1. SrCu2O2 (#141), +1.6% uniaxial strain along [110], other dimensions held: r2SCAN+D4 (remark: without LO-TO splitting) highest phonon wavenumber at q = 0 (without LO–TO splitting) 606 cm^-1
2. Cu2ZnI4 (#121), +2% uniaxial strain along [100]: PBEsol static dielectric constant ε0 7.2